Relaxed structures from a DFT study of Sr on Y's site in YAl3N4 (Cm)

They can include metastable forms and reference structures, such as a clean host or a free molecule. Learned potentials proposed many of the starting structures, and made any amorphous part.

A periodic cell (Al27N36SrY8, charge -1), relaxed in r2SCAN with forces of up to 0.10 eV/Å left:
72
Lattice="0 -9.8123 0 9.1326 0 5.0285 -8.6343 -4.9061 5.0669" pbc="T T T"
N 0.138 -4.906 1.338
N 0.17 -8.066 1.423
N 0.172 -1.745 1.422
Al 1.861 -8.166 2.092
Al 1.843 -4.904 2.073
Al 1.861 -1.642 2.092
Al -1.318 -8.164 2.46
Al -1.329 -4.909 2.461
Al -1.318 -1.653 2.46
N -1.204 -9.815 3.439
N 4.686 -8.162 3.404
N 4.712 -4.908 3.432
N 4.686 -1.655 3.405
N -1.221 -6.531 3.462
N -1.222 -3.287 3.462
N 1.282 -4.902 3.95
N 1.289 -11.443 3.985
N -4.625 -9.809 3.963
N 1.29 -8.173 3.985
N -4.631 -6.549 3.952
N -4.631 -3.257 3.952
Al 6.304 -8.18 4.431
Al 6.304 -1.626 4.433
Al -5.518 -11.443 4.474
Al 0.404 -9.808 4.476
Al -5.517 -8.177 4.474
Al 0.396 -6.54 4.476
Al -5.526 -4.903 4.454
Al 6.326 -4.903 4.459
Al 0.395 -3.266 4.475
Y -2.72 -13.072 5.048
Y 3.222 -11.434 5.033
Y -2.697 -9.811 5.048
Y 3.223 -8.19 5.033
Y -2.721 -6.553 5.047
Y 3.214 -4.906 5.037
Y -8.622 -11.456 5.06
Y -8.622 -8.169 5.059
N -2.56 -11.438 6.406
N 3.373 -9.812 6.396
N -2.559 -8.186 6.406
N 3.378 -6.557 6.361
N -2.582 -4.907 6.359
N 3.379 -3.255 6.361
N -5.801 -11.431 6.515
N 0.108 -9.81 6.522
N -5.801 -8.189 6.515
N 6.037 -8.177 6.496
N 0.1 -6.539 6.512
N -5.809 -4.904 6.526
N 6.032 -4.904 6.5
N 0.101 -3.268 6.512
N 6.038 -1.632 6.497
Al -0.857 -11.446 7.144
Al 5.08 -9.81 7.124
Al -0.856 -8.174 7.144
Al 5.072 -6.547 7.117
Al -0.886 -4.905 7.131
Al 5.072 -3.262 7.116
Al -4.053 -11.437 7.502
Al 1.883 -9.814 7.498
Al -4.052 -8.191 7.501
Al 1.894 -6.536 7.482
Al -4.031 -4.909 7.508
Al 1.893 -3.281 7.481
N 2.08 -4.909 8.385
N 2.013 -11.454 8.466
N 2.014 -8.175 8.467
N -1.565 -4.904 8.925
N -1.434 -11.448 9.009
N -1.434 -8.17 9.009
Sr 0.481 -4.905 10.084

A periodic cell (Al27N36SrY8, charge +1), relaxed in r2SCAN with forces of up to 0.27 eV/Å left:
72
Lattice="0 -9.8123 0 9.1326 0 5.0285 -8.6343 -4.9061 5.0669" pbc="T T T"
Y 0.053 -6.954 0.1
Y 0.074 -3.187 0.342
N 0.154 -5.091 1.184
N 0.145 -9.021 1.378
N 0.213 -0.8 1.614
Al 1.942 -8.37 2.114
Al 1.825 -4.993 2.052
Al 1.975 -1.445 2.18
Al -1.321 -4.978 2.332
Al -1.382 -11.258 2.486
Al -1.377 -8.351 2.488
N -1.035 -3.217 3.143
N -1.126 -6.625 3.285
N 4.764 -4.897 3.37
N 4.62 -1.64 3.448
N 4.647 -8.133 3.466
N -1.357 -9.81 3.676
N 1.25 -8.229 3.931
N -4.619 -6.556 3.947
N 1.309 -4.935 3.908
N -4.563 -13.018 3.957
N 1.312 -11.415 4.008
N -4.704 -9.777 4.043
N 7.323 -3.18 4.065
Al 6.27 -8.151 4.445
Al 0.432 -6.565 4.423
Al 0.48 -3.261 4.387
Al 6.221 -1.629 4.443
Al -5.545 -11.452 4.482
Al -5.576 -8.126 4.497
Al -5.45 -4.866 4.494
Al 6.41 -4.891 4.46
Al 0.346 -9.821 4.569
Y -2.659 -6.596 4.944
Y -2.57 -3.182 4.888
Y 3.268 -4.879 5
Y 3.202 -11.35 5.121
Y 3.161 -8.202 5.051
Y -2.839 -9.783 5.264
N -2.589 -4.869 6.148
N 3.405 -6.542 6.322
N 3.393 -3.229 6.343
N -2.556 -11.532 6.439
N 0.107 -3.262 6.441
N -5.898 -11.532 6.511
N 6.023 -11.372 6.505
N 3.293 -9.74 6.52
N 6.041 -8.195 6.515
N -5.975 -8.134 6.528
N -2.557 -8.064 6.491
N 0.127 -6.494 6.508
N 6.035 -4.898 6.484
N 0.078 -9.78 6.587
N -5.618 -4.904 6.555
Al -0.943 -4.851 6.963
Al 5.079 -6.544 7.104
Al 5.075 -3.243 7.11
Al -0.84 -11.454 7.18
Al 5.013 -9.764 7.199
Al -0.829 -8.115 7.219
Al -4.066 -11.492 7.513
Al -4.089 -8.128 7.533
Al 1.978 -6.502 7.455
Al -3.837 -4.873 7.543
Al 1.912 -3.258 7.461
Al 1.795 -9.768 7.62
N 2.185 -4.846 8.382
N 1.927 -11.468 8.533
N 1.875 -8.063 8.604
N -1.779 -4.87 8.751
N -1.341 -11.468 9.07
Sr 0.313 -5.426 9.486

A periodic cell (Al27N36SrY8, charge +3, atomic moments summing to 1.4 μB), relaxed in r2SCAN with forces of up to 0.47 eV/Å left:
72
Lattice="0 -9.8123 0 9.1326 0 5.0285 -8.6343 -4.9061 5.0669" pbc="T T T"
Sr -0.257 -9.84 0.193
Y 0.154 -2.971 0.246
N 0.023 -7.923 1.296
N 0.144 -4.736 1.322
N 1.813 -0.885 1.271
Al 1.667 -7.949 2.057
Al 1.84 -4.956 2.089
Al -1.389 -8.066 2.429
Al -1.359 -4.913 2.426
Al -1.786 -11.458 2.606
Al 2.569 -1.975 2.56
N -1.167 -9.87 3.244
N -1.214 -3.197 3.345
N 4.44 -1.722 3.315
N 4.722 -8.172 3.442
N -1.297 -6.498 3.495
N 4.767 -4.99 3.481
N 1.206 -8.196 3.89
N 1.229 -4.949 3.936
N -4.642 -3.31 3.935
N 6.879 -0.087 3.864
N -4.565 -9.82 3.988
N -4.748 -6.552 3.953
N 1.39 -1.728 3.992
N 7.319 -3.275 4.053
Al -5.652 -4.893 4.197
Al -5.508 -11.469 4.439
Al 0.439 -9.878 4.377
Al -5.532 -8.239 4.484
Al 6.289 -8.092 4.533
Al 0.327 -6.564 4.497
Al 6.364 -4.94 4.503
Al 0.4 -3.299 4.464
Al 6.28 -1.782 4.496
Y 3.142 -8.174 4.971
Y 3.175 -4.957 5.014
Y -2.725 -3.349 5.047
Y -2.585 -9.813 5.051
Y -2.83 -6.603 5.078
Y 3.248 -11.451 5.287
N -6.217 -14.467 6.144
N -2.595 -11.486 6.343
N -2.472 -4.976 6.349
N 3.322 -9.696 6.44
N 3.304 -6.586 6.385
N 3.319 -3.39 6.422
N 5.89 -1.661 6.445
N -5.835 -11.442 6.51
N 0.089 -9.857 6.454
N -2.492 -8.221 6.452
N 6.006 -8.159 6.514
N 0.124 -6.614 6.504
N 6.017 -4.947 6.506
N 0.064 -3.299 6.457
N -5.704 -8.364 6.557
Al -0.888 -11.491 7.108
Al 5.006 -6.562 7.12
Al -0.76 -4.977 7.087
Al 5.009 -3.396 7.127
Al 5.002 -9.696 7.159
Al -0.792 -8.208 7.181
Al -4.05 -11.483 7.489
Al 1.815 -9.806 7.502
Al -3.95 -8.383 7.503
Al 1.821 -6.583 7.5
Al 1.777 -3.321 7.477
Al -3.378 -4.923 7.892
N 2.035 -11.474 8.391
N 1.793 -4.942 8.429
N 1.894 -8.235 8.605
N -1.414 -11.473 8.985
Y 0.532 -11.266 9.983

A periodic cell (Al27N36SrY8, atomic moments summing to 0.8 μB), relaxed in r2SCAN with forces of up to 0.15 eV/Å left:
72
Lattice="0 -9.8123 0 9.1326 0 5.0285 -8.6343 -4.9061 5.0669" pbc="T T T"
Y -0.003 -6.547 0.008
Y 0.002 -3.246 0.008
N 0.139 -4.9 1.335
N 0.15 -8.098 1.438
N 0.15 -1.69 1.413
Al 1.865 -8.164 2.114
Al 1.844 -4.901 2.081
Al 1.854 -1.644 2.102
Al -1.356 -8.176 2.462
Al -1.333 -4.903 2.457
Al -1.345 -1.635 2.452
N -1.206 -9.812 3.442
N 4.7 -8.173 3.405
N -1.212 -6.536 3.447
N 4.702 -4.907 3.432
N -1.217 -3.273 3.445
N 4.7 -1.641 3.406
N -4.637 -9.813 3.972
N 1.306 -8.176 3.996
N -4.623 -6.555 3.961
N 1.287 -4.903 3.956
N -4.628 -3.261 3.963
N 1.305 -1.633 3.988
Al 6.326 -8.194 4.431
Al 6.327 -1.617 4.433
Al -5.523 -11.447 4.482
Al 0.41 -9.813 4.481
Al -5.523 -8.181 4.483
Al 0.403 -6.543 4.47
Al -5.471 -4.91 4.467
Al 6.32 -4.906 4.456
Al 0.399 -3.265 4.466
Y 3.243 -8.186 5.038
Sr -8.514 -4.882 5.022
Y 3.216 -4.913 5.04
Y 3.239 -1.633 5.035
Y -2.702 -13.07 5.052
Y -2.706 -9.818 5.054
Y -2.702 -6.554 5.053
N -2.57 -11.441 6.405
N 3.353 -9.818 6.396
N -2.568 -8.188 6.403
N 3.371 -6.556 6.378
N -2.581 -4.908 6.365
N 3.369 -3.264 6.378
N -5.82 -11.44 6.522
N 0.098 -9.813 6.521
N -5.815 -8.181 6.523
N 6.018 -8.183 6.501
N 0.091 -6.546 6.51
N -5.83 -4.904 6.512
N 6.024 -4.905 6.503
N 0.091 -3.27 6.51
N 6.02 -1.633 6.5
Al -0.869 -11.444 7.147
Al 5.059 -9.816 7.132
Al -0.869 -8.183 7.15
Al 5.076 -6.547 7.126
Al -0.891 -4.908 7.145
Al 5.075 -3.264 7.127
Al 1.864 -6.587 7.446
Al 1.863 -3.235 7.446
Al -4.055 -11.441 7.504
Al 1.866 -9.815 7.495
Al -4.053 -8.184 7.504
Al -4.037 -4.907 7.499
N 2.132 -4.914 8.306
N 1.995 -11.456 8.478
N 1.997 -8.178 8.477
N -1.432 -11.448 9.012
N -1.432 -8.176 9.015
N -1.483 -4.905 8.966

A periodic cell (Al27N36SrY8, charge +2, atomic moments summing to 0.7 μB), relaxed in r2SCAN with forces of up to 0.24 eV/Å left:
72
Lattice="0 -9.8123 0 9.1326 0 5.0285 -8.6343 -4.9061 5.0669" pbc="T T T"
Sr -0.226 -9.81 0.136
Y 0.197 -2.936 0.233
N 1.648 -1.142 1.045
N 0.041 -7.933 1.321
N 0.157 -4.731 1.33
Al 1.704 -8.088 2.051
Al 1.843 -4.979 2.096
Al -1.377 -8.071 2.443
Al -1.344 -4.902 2.43
Al 2.474 -1.913 2.478
Al -1.736 -11.441 2.608
N -1.178 -9.847 3.297
N 4.45 -1.694 3.3
N -1.21 -3.196 3.364
N 4.727 -8.158 3.456
N -1.297 -6.491 3.499
N 4.773 -4.974 3.484
N 1.208 -8.203 3.911
N -4.741 -6.546 3.95
N 1.235 -4.946 3.947
N -4.662 -3.32 3.949
N 6.89 -0.073 3.862
N -4.579 -9.823 3.991
N 1.385 -1.705 4.006
N 7.32 -3.263 4.051
Al -5.715 -4.909 4.29
Al 0.436 -9.871 4.413
Al -5.515 -11.478 4.452
Al -5.537 -8.218 4.494
Al 6.298 -8.092 4.538
Al 0.336 -6.568 4.492
Al 6.373 -4.927 4.508
Al 0.407 -3.286 4.469
Al 6.303 -1.761 4.503
Y 3.142 -8.167 4.977
Y 3.181 -4.951 5.018
Y -2.621 -9.799 5.074
Y -2.834 -6.589 5.089
Y -2.739 -3.335 5.051
Y 3.259 -11.435 5.24
N -6.293 -4.815 6.159
N -2.456 -4.953 6.344
N -2.595 -11.479 6.356
N 3.328 -9.708 6.429
N 3.324 -6.58 6.374
N 3.331 -3.356 6.397
N -5.835 -11.491 6.521
N 0.086 -9.853 6.471
N -2.499 -8.207 6.461
N 6.013 -8.159 6.523
N 0.122 -6.611 6.495
N 6.024 -4.931 6.512
N 0.071 -3.278 6.454
N 5.912 -1.651 6.461
N -5.692 -8.391 6.568
Al -0.885 -11.483 7.117
Al 5.014 -6.55 7.131
Al -0.74 -4.96 7.088
Al 5.001 -3.384 7.142
Al 5.004 -9.707 7.162
Al -0.795 -8.2 7.184
Al -4.054 -11.476 7.497
Al 1.824 -9.81 7.501
Al -3.973 -8.349 7.51
Al 1.834 -6.579 7.482
Al 1.796 -3.299 7.46
Al -3.374 -4.91 7.886
N 2.029 -11.47 8.407
N 1.791 -4.925 8.36
N 1.911 -8.232 8.569
N -1.4 -11.465 9
Y 0.544 -11.279 10.017

A periodic cell (Al27N36SrY8, charge +2, atomic moments summing to 0.8 μB), relaxed in r2SCAN with forces of up to 0.23 eV/Å left:
72
Lattice="0 -9.8123 0 9.1326 0 5.0285 -8.6343 -4.9061 5.0669" pbc="T T T"
Y 0.042 -7.021 0.062
Y 0.071 -3.323 0.359
N 0.155 -5.196 1.198
N 0.167 -9.071 1.47
N 0.225 -10.48 1.689
Al 2.033 -8.337 2.123
Al 1.839 -5.029 2.054
Al 2.06 -1.457 2.156
Al -1.342 -5.015 2.332
Al -1.44 -11.269 2.498
Al -1.437 -8.331 2.521
N -1.034 -3.226 3.093
N -1.16 -6.63 3.324
N 4.767 -4.9 3.367
N 4.609 -1.624 3.446
N 4.649 -8.143 3.457
N -1.381 -9.816 3.673
N -4.562 -13.018 3.944
N 1.283 -11.389 3.928
N 1.253 -8.217 3.904
N -4.642 -6.541 3.936
N 1.305 -4.934 3.896
N -4.715 -9.767 4.023
N 7.325 -3.178 4.068
Al 0.472 -3.261 4.348
Al 6.278 -8.155 4.439
Al 0.421 -6.557 4.427
Al 6.214 -1.624 4.445
Al -5.542 -11.447 4.462
Al -5.588 -8.12 4.475
Al -5.464 -4.852 4.469
Al 6.407 -4.898 4.454
Al 0.329 -9.798 4.557
Y -2.563 -3.187 4.882
Y -2.694 -6.576 4.972
Y 3.264 -4.877 4.992
Y 3.164 -11.354 5.111
Y 3.161 -8.186 5.055
Y -2.862 -9.779 5.265
N -2.565 -4.851 6.176
N 3.399 -6.528 6.323
N 3.383 -3.228 6.339
N -2.549 -11.53 6.422
N 0.117 -3.242 6.398
N -5.861 -11.534 6.504
N 6.017 -11.367 6.491
N 3.282 -9.742 6.5
N 6.034 -8.191 6.507
N -5.997 -8.138 6.511
N -2.554 -8.062 6.496
N 0.136 -6.49 6.507
N -5.603 -4.898 6.521
N 6.03 -4.902 6.473
N 0.084 -9.774 6.565
Al -0.909 -4.834 6.97
Al 5.072 -6.537 7.102
Al 5.07 -3.247 7.1
Al -0.834 -11.446 7.157
Al 4.998 -9.762 7.186
Al -0.822 -8.112 7.212
Al 1.969 -6.494 7.441
Al 1.892 -3.252 7.447
Al -4.042 -11.492 7.507
Al -4.068 -8.132 7.546
Al -3.843 -4.866 7.527
Al 1.79 -9.764 7.61
N 2.118 -4.828 8.407
N 1.92 -11.462 8.526
N 1.854 -8.056 8.604
N -1.699 -4.865 8.788
N -1.341 -11.47 9.053
Sr 0.319 -5.61 9.504

A periodic cell (Al27N36SrY8, charge +1), relaxed in r2SCAN with forces of up to 0.36 eV/Å left:
72
Lattice="0 -9.8123 0 9.1326 0 5.0285 -8.6343 -4.9061 5.0669" pbc="T T T"
Y -0.044 -6.568 0.043
N 0.162 -8.253 1.276
N 0.163 -4.905 1.333
N 0.174 -1.672 1.353
Al 1.834 -8.193 2.025
Al 1.868 -4.895 2.05
Al 1.87 -1.637 2.075
Al -1.289 -8.279 2.382
Al -1.308 -4.941 2.438
Al -1.314 -1.647 2.401
N 4.747 -8.165 3.345
N -1.191 -9.874 3.444
N -1.184 -6.603 3.373
N 4.678 -4.852 3.448
N -1.216 -3.294 3.396
N 4.653 -1.603 3.463
N -4.674 -9.789 3.927
N 1.301 -8.201 3.918
N -4.624 -6.529 3.895
N 1.296 -4.907 3.935
N -4.502 -13.01 4.032
N 1.402 -1.655 4.003
Al 6.355 -8.21 4.413
Al 0.414 -6.574 4.399
Al 6.311 -4.885 4.45
Al 0.411 -3.268 4.383
Al 6.338 -1.611 4.429
Al -5.513 -11.423 4.497
Al 0.425 -9.845 4.461
Al -5.524 -8.145 4.46
Al -5.311 -4.844 4.463
Y 3.253 -8.417 4.907
Y -2.736 -9.748 5.004
Y -2.682 -6.54 4.975
Y 3.195 -5.053 5.023
Y -2.576 -13.005 5.124
Y 3.306 -1.932 5.168
N 3.43 -6.763 6.222
N 3.324 -10.011 6.349
N -2.586 -4.931 6.336
N -2.604 -11.316 6.399
N -2.571 -8.124 6.386
N -5.791 -4.909 6.435
N -0.023 -13.012 6.466
N -5.824 -11.437 6.507
N 0.105 -9.776 6.514
N 6.037 -8.264 6.468
N -5.797 -8.168 6.489
N 0.134 -6.514 6.484
N 6.023 -4.95 6.496
N 5.95 -1.714 6.471
N 3.202 -3.689 6.792
Al 5.038 -9.867 7.102
Al -0.871 -8.151 7.131
Al 5.099 -6.639 7.054
Al -0.918 -4.929 7.119
Al -0.938 -11.33 7.158
Al 5.18 -3.355 7.244
Al 1.945 -6.622 7.28
Al 1.583 -12.838 7.439
Al -4.073 -11.413 7.493
Al 1.86 -9.778 7.478
Al -4.055 -8.144 7.49
Al -4.043 -4.913 7.462
N 2.459 -4.633 7.896
N 2.011 -8.104 8.435
N 1.959 -11.388 8.507
N -1.456 -11.424 9.008
N -1.436 -8.163 8.996
N -1.421 -4.919 8.957
Sr 0.818 -4.989 9.804
Y 0.503 -8.172 10.085

A periodic cell (Al54N72SrY17, charge -1), relaxed in r2SCAN with forces of up to 0.12 eV/Å left:
144
Lattice="-6.4205 -3.2708 -10.0826 -5.9223 -11.4476 0.0128 -11.8446 6.5415 0.0256" pbc="T T T"
Y -18.261 -6.546 -10.051
Y -12.343 -4.902 -10.065
Y -12.347 -1.633 -10.061
Y -18.26 0.021 -10.053
N -12.195 -9.81 -8.734
N -18.108 -8.182 -8.711
N -12.191 -6.542 -8.724
N -18.103 -4.904 -8.714
N -12.188 -3.27 -8.716
N -18.117 -1.638 -8.717
N -12.182 0.005 -8.719
N -12.179 -12.98 -8.646
N -15.442 -9.814 -8.604
N -21.359 -8.177 -8.586
N -9.523 -8.176 -8.615
N -15.443 -6.541 -8.601
N -21.347 -4.897 -8.592
N -9.527 -4.908 -8.611
N -15.442 -3.269 -8.599
N -9.525 -1.634 -8.61
N -15.423 -0.008 -8.598
N -18.099 1.532 -8.625
Al -10.49 -9.817 -7.995
Al -16.405 -8.179 -7.974
Al -22.334 -6.532 -7.954
Al -10.484 -6.54 -7.988
Al -16.404 -4.903 -7.97
Al -10.477 -3.27 -7.987
Al -16.414 -1.628 -7.978
Al -10.477 -0.003 -7.982
Al -16.409 1.627 -7.96
Al -13.67 -9.817 -7.617
Al -19.603 -8.179 -7.614
Al -13.675 -6.541 -7.618
Al -19.591 -4.905 -7.611
Al -7.747 -4.922 -7.618
Al -13.674 -3.27 -7.613
Al -19.594 -1.635 -7.602
Al -7.744 -1.624 -7.618
Al -13.668 0.001 -7.617
N -13.567 -11.431 -6.603
N -13.551 -8.175 -6.643
N -7.647 -6.561 -6.613
N -19.463 -6.542 -6.632
N -13.556 -4.906 -6.63
N -19.467 -3.276 -6.626
N -7.628 -3.274 -6.638
N -13.541 -1.635 -6.632
N -13.548 1.636 -6.631
N -11.061 -9.812 -6.126
N -16.971 -8.177 -6.106
N -11.061 -6.54 -6.121
N -16.969 -4.903 -6.103
N -11.049 -3.27 -6.115
N -16.982 -1.632 -6.109
N -5.125 -1.637 -6.101
N -11.051 0.003 -6.115
N -16.964 1.634 -6.068
Al -11.943 -11.45 -5.592
Al -11.946 -8.177 -5.612
Al -17.86 -6.541 -5.593
Al -6.022 -6.539 -5.607
Al -11.94 -4.903 -5.605
Al -17.864 -3.269 -5.589
Al -6.016 -3.272 -5.608
Al -11.934 -1.634 -5.601
Al -11.938 1.639 -5.606
Y -9.129 -9.8 -5.053
Y -15.041 -8.199 -5.028
Y -20.956 -6.552 -5.015
Y -9.144 -6.539 -5.018
Y -15.046 -4.905 -5.007
Y -9.118 -3.271 -5.029
Y -15.053 -1.615 -5.033
Y -9.13 -0.007 -5.011
Y -15.035 1.642 -5.008
N -9.011 -11.441 -3.727
N -8.99 -8.182 -3.68
N -14.888 -6.565 -3.696
N -8.983 -4.903 -3.675
N -14.884 -3.243 -3.698
N -8.976 -1.645 -3.67
N -14.9 0.002 -3.665
N -8.98 1.632 -3.672
N -14.91 3.273 -3.659
N -12.235 -8.178 -3.572
N -18.169 -6.541 -3.56
N -6.317 -6.547 -3.563
N -12.233 -4.904 -3.563
N -18.165 -3.266 -3.558
N -6.324 -3.278 -3.568
N -12.222 -1.628 -3.559
N -6.317 0.001 -3.566
N -12.236 1.64 -3.56
Al -7.311 -11.443 -2.956
Al -7.284 -8.183 -2.944
Al -13.196 -6.548 -2.94
Al -7.277 -4.91 -2.942
Al -13.193 -3.26 -2.938
Al -7.268 -1.635 -2.939
Al -13.196 0.003 -2.931
Al -7.271 1.631 -2.942
Al -13.203 3.279 -2.927
Al -10.477 -8.177 -2.581
Al -16.376 -6.535 -2.578
Al -10.468 -4.903 -2.573
Al -16.372 -3.276 -2.577
Al -4.558 -3.279 -2.592
Al -10.461 -1.636 -2.57
Al -16.388 -0.007 -2.559
Al -4.535 -0.002 -2.584
Al -10.465 1.643 -2.57
N -16.185 -4.906 -1.678
N -10.383 -9.8 -1.596
N -10.345 -6.54 -1.595
N -4.421 -4.912 -1.604
N -10.344 -3.271 -1.583
N -4.457 -1.652 -1.613
N -16.256 -1.642 -1.583
N -10.344 0.001 -1.588
N -10.338 3.278 -1.594
N -2.068 0.001 -1.175
N -7.856 -8.184 -1.078
N -13.752 -6.551 -1.073
N -7.847 -4.907 -1.074
N -13.751 -3.26 -1.073
N -7.849 -1.635 -1.07
N -13.765 0.006 -1.066
N -7.847 1.635 -1.075
N -13.774 3.278 -1.062
Al -8.756 -9.82 -0.583
Al -8.73 -6.547 -0.566
Al -14.657 -4.905 -0.582
Al -2.808 -4.9 -0.576
Al -8.73 -3.271 -0.559
Al -14.65 -1.635 -0.553
Al -2.831 -1.628 -0.597
Al -8.733 0.003 -0.56
Al -8.73 3.275 -0.563
Y -5.917 -8.196 0.01
Y -11.836 -6.543 0.023
Y -5.916 -4.907 0.006
Y -11.843 0.004 0.024
Sr -0.025 -0.003 -0.015

A periodic cell (Al54N72SrY17, charge +1), relaxed in r2SCAN with forces of up to 0.15 eV/Å left:
144
Lattice="-6.4205 -3.2708 -10.0826 -5.9223 -11.4476 0.0128 -11.8446 6.5415 0.0256" pbc="T T T"
Y -12.332 -1.649 -10.066
Y -12.398 -11.464 -10.029
Y -18.248 -9.854 -10.031
Y -18.127 -6.523 -9.966
Y -18.278 -3.26 -10.03
Y -18.255 -0.008 -10.039
N -12.195 -13.127 -8.76
N -12.192 -9.803 -8.732
N -18.113 -8.217 -8.697
N -12.206 -6.536 -8.741
N -18.096 -4.865 -8.657
N -12.208 -3.272 -8.701
N -18.081 -1.64 -8.668
N -12.207 -0.039 -8.683
N -18.102 1.618 -8.726
N -15.456 -9.831 -8.598
N -21.35 -8.179 -8.648
N -9.523 -8.174 -8.622
N -15.473 -6.545 -8.606
N -21.368 -4.902 -8.586
N -9.533 -4.913 -8.617
N -15.429 -3.27 -8.586
N -9.534 -1.654 -8.619
N -15.429 -0.006 -8.597
Al -10.492 -9.811 -7.993
Al -16.408 -8.205 -7.965
Al -22.364 -6.553 -7.986
Al -10.496 -6.535 -8.004
Al -10.486 -3.281 -7.986
Al -10.486 -0.036 -7.973
Al -16.424 1.626 -7.984
Al -16.388 -4.881 -7.949
Al -16.373 -1.635 -7.935
Al -7.728 -4.895 -7.666
Al -7.738 -1.689 -7.67
Al -13.672 -9.831 -7.629
Al -19.6 -8.191 -7.604
Al -13.68 -6.548 -7.631
Al -19.612 -4.902 -7.599
Al -13.69 -3.272 -7.605
Al -19.6 -1.625 -7.606
Al -13.697 -0.02 -7.585
N -13.558 -11.468 -6.656
N -13.539 -8.185 -6.665
N -19.469 -6.544 -6.631
N -7.6 -6.548 -6.645
N -13.577 -4.908 -6.613
N -19.474 -3.26 -6.617
N -7.636 -3.29 -6.638
N -13.565 1.632 -6.621
N -13.622 -1.651 -6.545
N -5.14 -1.655 -6.151
N -11.057 -9.823 -6.13
N -16.987 -8.189 -6.097
N -11.068 -6.542 -6.131
N -16.959 -4.902 -6.068
N -11.068 -3.279 -6.11
N -11.066 -0.022 -6.092
N -16.958 1.631 -6.101
N -16.876 -1.654 -6.025
Al -11.944 -11.467 -5.626
Al -11.935 -8.189 -5.62
Al -17.867 -6.551 -5.603
Al -11.943 -4.916 -5.611
Al -17.871 -3.263 -5.615
Al -6.023 -3.288 -5.626
Al -11.955 -1.655 -5.595
Al -17.838 -0.013 -5.585
Al -11.955 1.617 -5.593
Y -15.031 -8.301 -5.083
Y -9.129 -6.54 -5.069
Y -15.067 4.849 -5.051
Y -9.14 -9.826 -5.04
Y -15.044 -5.002 -5.002
Y -9.13 -3.294 -5.035
Y -9.114 -0.053 -5.036
Y -15.047 1.536 -5.01
Y -14.994 -1.887 -4.84
N -14.837 -6.673 -3.765
N -9.019 -11.492 -3.734
N -9.034 -8.168 -3.711
N -8.986 -4.932 -3.689
N -9.001 -1.667 -3.672
N -14.932 -0.149 -3.679
N -8.995 1.575 -3.669
N -14.898 3.214 -3.695
N -12.23 -8.218 -3.569
N -6.325 -6.547 -3.565
N -6.32 -3.283 -3.579
N -18.262 -3.232 -3.561
N -6.329 -0.024 -3.587
N -18.136 -6.538 -3.538
N -12.243 -4.938 -3.548
N -12.315 -1.706 -3.549
N -12.254 1.6 -3.547
N -15.043 -3.664 -3.226
Al -7.358 -11.475 -2.951
Al -13.16 -6.607 -2.951
Al -7.284 -4.909 -2.951
Al -7.371 -8.126 -2.939
Al -7.281 -1.652 -2.949
Al -13.221 -0.036 -2.909
Al -7.282 1.601 -2.942
Al -13.212 3.241 -2.92
Al -13.085 -3.35 -2.782
Al -16.335 -6.623 -2.721
Al -10.483 -8.205 -2.577
Al -10.447 -4.942 -2.567
Al -4.541 -3.277 -2.605
Al -16.674 -3.04 -2.583
Al -10.464 -1.655 -2.555
Al -16.42 0.016 -2.558
Al -4.555 -0.026 -2.602
Al -10.474 1.615 -2.569
N -15.805 -4.63 -2.098
N -10.353 -9.84 -1.601
N -10.361 -6.565 -1.582
N -4.415 -4.907 -1.624
N -10.345 -3.296 -1.605
N -4.414 -1.655 -1.615
N -10.365 -0.017 -1.568
N -10.329 3.318 -1.6
N -16.297 -1.588 -1.529
N -7.88 -8.183 -1.085
N -13.748 -6.537 -1.084
N -7.852 -4.92 -1.079
N -7.845 -1.64 -1.076
N -13.783 0.001 -1.061
N -1.928 -0.009 -1.127
N -7.851 1.633 -1.07
N -13.76 3.265 -1.064
N -13.629 -3.212 -0.963
Al -8.723 -9.857 -0.569
Al -8.747 -6.553 -0.558
Al -2.813 -4.897 -0.58
Al -8.713 -3.28 -0.578
Al -2.785 -1.622 -0.578
Al -8.733 -0.006 -0.55
Al -14.453 -4.852 -0.53
Al -14.643 -1.624 -0.503
Al -8.722 3.273 -0.549
Sr -17.471 -4.949 -0.232
Y -5.913 -4.909 -0.006
Y -5.904 -1.623 0.002

A periodic cell (Al27N36SrY8, charge +3, net moment 2 μB), relaxed in HSE06 with forces of up to 0.15 eV/Å left:
72
Lattice="0 -9.8123 0 9.1326 0 5.0285 -8.6343 -4.9061 5.0669" pbc="T T T"
Sr -0.238 -9.848 0.188
Y 0.135 -2.998 0.229
N 0.019 -7.941 1.294
N 0.137 -4.753 1.308
N 1.857 -0.851 1.284
Al 1.662 -7.945 2.058
Al 1.837 -4.96 2.084
Al -1.389 -8.071 2.433
Al -1.358 -4.921 2.426
Al -1.788 -11.458 2.607
Al 2.557 -1.981 2.563
N -1.175 -9.873 3.263
N -1.218 -3.202 3.345
N 4.439 -1.721 3.332
N 4.722 -8.167 3.455
N -1.304 -6.501 3.502
N 4.764 -4.988 3.484
N 1.207 -8.199 3.893
N -4.744 -6.549 3.947
N 1.231 -4.95 3.933
N -4.627 -3.302 3.931
N 6.888 -0.087 3.872
N -4.562 -9.814 3.989
N 1.39 -1.73 4.001
N 7.318 -3.277 4.055
Al -5.645 -4.886 4.176
Al -5.505 -11.465 4.43
Al 0.435 -9.881 4.382
Al -5.537 -8.232 4.477
Al 6.293 -8.091 4.54
Al 0.325 -6.565 4.495
Al 6.362 -4.944 4.505
Al 0.4 -3.301 4.463
Al 6.277 -1.78 4.496
Y 3.139 -8.174 4.973
Y 3.175 -4.958 5.011
Y -2.595 -9.811 5.059
Y -2.835 -6.596 5.082
Y -2.72 -3.352 5.053
Y 3.248 -11.45 5.293
N -6.204 -14.454 6.135
N -2.597 -11.487 6.338
N 3.32 -9.695 6.432
N -2.498 -8.214 6.445
N 3.304 -6.585 6.374
N -2.474 -4.974 6.351
N 3.32 -3.393 6.415
N 5.892 -1.663 6.442
N -5.839 -11.44 6.509
N 0.082 -9.856 6.457
N 6.006 -8.158 6.518
N 0.124 -6.612 6.504
N 6.019 -4.947 6.506
N 0.061 -3.3 6.457
N -5.714 -8.366 6.557
Al -0.89 -11.49 7.109
Al 5.005 -6.561 7.115
Al -0.759 -4.976 7.089
Al 5.01 -3.394 7.122
Al 4.998 -9.692 7.158
Al -0.797 -8.206 7.178
Al -4.046 -11.482 7.492
Al 1.816 -9.804 7.499
Al -3.949 -8.379 7.505
Al 1.826 -6.581 7.497
Al 1.779 -3.32 7.472
Al -3.373 -4.917 7.897
N 2.032 -11.472 8.393
N 1.793 -4.938 8.427
N 1.889 -8.234 8.604
N -1.407 -11.47 8.989
Y 0.535 -11.293 9.984
